First-principles data

We ran HSE06 ΔSCF on r2SCAN+rVV10 geometries on an F atom (bonded to C, and to Hf of the surface) of intact adsorbed CHF3 on fluorinated monoclinic HfO2(-111), with 18.3 F per nm² (coverage 0.76 per nm²) (remark: not checked against measurements; the surface is metastable, as it has a lower form) and found that its ΔBE(F 1s) vs. F bonded to C in CHF3(g) is -0.36 eV.